Computed values

compound	system	theory	remark	C 1s CLS (zero at C attached to 3 H and C in gas-phase Me2AlOiPr) [eV]
α-cristobalite SiO2(101) surface with 4.9 single silanol groups per nm²	C atom (in C4H9AlO; bonded to 3 H and C; one of 2 alike) of the adsorbed product of the step O-AlMe(OiPr)* + H → O-AlMe(OCMe2)* + H2 (earlier: AlMe2(OiPr) monomer binds at O-H and loses Me as CH4), surface coverage 0.61 nm⁻²	HSE06 ΔSCF on r²SCAN+rVV10 geometries	not checked against measurements; the product may have lower forms	-0.32